Simulation summary

1. thallium bismuth indium sulfide (Tl4Bi3InS8) in No. 166: r²SCAN+rVV10 E_form -0.54 eV/atom
2. C14H12Br2O6Zn in No. 15: r²SCAN+rVV10 E_form -0.43 eV/atom
3. barium calcium copper oxide (BaCaCuO3) in No. 12: r²SCAN+U E_form -2.33 eV/atom
4. barium sulfide (Ba3S2) in No. 166: r²SCAN+rVV10 E_form -1.90 eV/atom
5. CeHCl5 in No. 15: r²SCAN+rVV10 E_form -1.74 eV/atom
6. CoRh4Ga5 in P4/mmm: DFT-r2SCAN E_form -0.62 eV/atom
7. BaMnSn2F8 in P-1: r²SCAN+U+rVV10 E_form -2.95 eV/atom
8. CaScAsO in No. 51: DFT-r2SCAN E_form -2.38 eV/atom